Calculated properties

Task: estimate the PBEsol result for Li2PbO3 (#15) (remark: without LO-TO splitting).
Answer: top zone-centre optical mode 609 1/cm

Task: estimate the revPBE result for zinc-blende BSb (remark: without LO-TO splitting).
Answer: top zone-centre optical mode 578 1/cm